Simulation summary

| Formula | Method | Remark | Result |
|---|---|---|---|
| CuInSe₂(103) [I4̄2d]/ScVO₄(101) [I4₁/amd] stack | r2SCAN+rVV10 | - | work of separation 0.69 J/m²; shortest distance across the interface 2.00 Å; dipole-induced potential shift at the interface 1.51 eV |
| NbAs(103) [I4₁md]/ThSe₂(001) [Pnma] stack | r2SCAN+rVV10 | this method failed a lab check: work of separation | work of separation 1.08 J/m² |